crystal & space group & case & theory & remark & result \\
\hline
Zn6STe5 & P3m1 & +3% biaxial strain in the (10-10) plane & r2SCAN & - & average volume per atom 28 Å3/atom \\
Al6BP7 & R3m & - & HSE06 & - & computed min. direct gap 1.907 eV \\
epsilon1-Cu3Ge & Pmmn & -2% uniaxial strain along [100] & optB88-vdW & - & DOS near E$_F$ (about ±0.2 eV) 0.271 states/eV per atom \\
In3Al5As3Sb5 & R3m & on the lattice of Ga3Al5As3Sb5 & PET-OMat-S (machine-learned potential) & - & VRH shear modulus G 24.33 GPa; VRH-averaged elastic modulus E 65.06 GPa; single-crystal elastic constant C11 101.5 GPa; single-crystal elastic constant C12 49.47 GPa; single-crystal elastic constant C13 45.57 GPa; single-crystal elastic constant C33 115.8 GPa \\
C$_2$Cl$_4$N$_3$P & Cmcm & under 0.5 GPa pressure & rVV10 & - & average volume per atom 18 Å3/atom \\
HfTiCSi & R3m & - & r2SCAN & - & average volume per atom 14 Å3/atom \\
MgNb$_2$C & R3m & - & HISS & - & average volume per atom 16 Å3/atom \\
SnGeSe4 & - & sheet & PBEsol+D3 & - & computed min. direct gap 0.487 eV \\
Pd$_3$Ni$_4$ & Imm2 & non-spin-polarized & PBEsol & - & DOS near E$_F$ (about ±0.4 eV) 2.168 states/eV per atom; ΔE relative to the ferromagnetic (FM) start 69.65 meV per Ni atom \\
Ba4BiI5 & Immm & - & PET-OMat-S+D3(BJ) (machine-learned potential) & - & E$_f$ -1.8 eV/atom \\
TiNi$_6$Bi & P4/mmm & - & PBEsol & without LO-TO splitting & highest-frequency Γ mode without LO–TO splitting 287 cm⁻¹ \\
In$_3$AlAs$_2$Sb$_2$ & P-4m2 & - & r2SCAN+rVV10 & doubtful: it includes the strain energy of another functional's geometry & E$_f$ -0.3 eV/atom \\